GaInO4Zn, O knock-on, layered, ordered Ga/Zn sites, lattice constants b < a < c, 3 In + 1 Zn neighbours, 182 atoms, T = 0 K, PKA direction ≈3° from [100], 60° from the nearest bond direction, impact parameter 0.9 Å on the In atom 3.9 Å along the path, single run with E_PKA = 14.3 eV; r²SCAN molecular dynamics (remark: may depend on the k-points and the cell's size); excess potential energy over the defect-free crystal at t = 2.57 fs 0.55 eV; excess potential energy over the defect-free crystal at t = 4.29 fs 1.30 eV; excess potential energy over the defect-free crystal at t = 6.02 fs 2.18 eV; excess potential energy over the defect-free crystal at t = 8.72 fs 3.46 eV; excess potential energy over the defect-free crystal at t = 12.56 fs 5.01 eV; excess potential energy over the defect-free crystal at t = 19.03 fs 7.58 eV
InGaAs2, recoiling As atom, CuAu-ordered zinc blende structure, bonded to 2 Ga and 2 In, 144-atom cell at 0 K, kicked about 3° off [111], 70° from pointing at a bonded neighbour, on a line that passes 2.2 Å from the As atom 3.3 Å ahead, one trajectory after a recoil of 9.95 eV; r²SCAN molecular dynamics; excess potential energy over the defect-free crystal at t = 7.44 fs 0.51 eV; excess potential energy over the defect-free crystal at t = 9.72 fs 0.78 eV; excess potential energy over the defect-free crystal at t = 12.04 fs 1.05 eV; excess potential energy over the defect-free crystal at t = 19.2 fs 1.82 eV; excess potential energy over the defect-free crystal at t = 26.71 fs 2.51 eV; excess potential energy over the defect-free crystal at t = 40.22 fs 4.21 eV
MoS2, recoiling S atom, 2H polytype, bonded to 3 Mo, 150-atom cell at 0 K, at r2SCAN+rVV10's lattice, kicked about 3° off [10-10], 65° from pointing at a bonded neighbour, on a line that passes 1.4 Å from the Mo atom 3.7 Å ahead, one trajectory after a recoil of 15.7 eV; HSE06 on r²SCAN geometries (remark: not checked against measurements); maximum potential energy along the trajectory relative to the perfect crystal 14.30 eV
Se2W, Se knock-on, 2H structure, 3-fold W coordination, 150 atoms per simulation cell, 0 K, r2SCAN+rVV10 lattice, initial velocity ≈3° from [10-10] and 65° from one of the atom's outgoing bond vectors, along a line missing the W 3.9 Å ahead by 1.5 Å, single 51.4 eV recoil event; r²SCAN molecular dynamics; excess potential energy over the defect-free crystal at t = 62.08 fs 22.94 eV; excess potential energy over the defect-free crystal at t = 94.17 fs 35.46 eV; excess potential energy over the defect-free crystal at t = 140.08 fs 40.49 eV; excess potential energy over the defect-free crystal at t = 208.18 fs 32.61 eV; excess potential energy over the defect-free crystal at t = 308.52 fs 35.29 eV; excess potential energy over the defect-free crystal at t = 464.94 fs 28.06 eV
GaN [P6_3mc], Ga knock-on, wurtzite phase, recoil atom with 4 N bonds, 192-atom simulation cell, 0 K, recoil direction [-0.52 1 -0.48 0.13] at 41° to a bonded neighbour, trajectory missing the Ga atom 3.2 Å ahead by 0.5 Å, one trajectory, 46.9 eV recoil; r²SCAN molecular dynamics; excess potential energy over the defect-free crystal at t = 652.46 fs 22.32 eV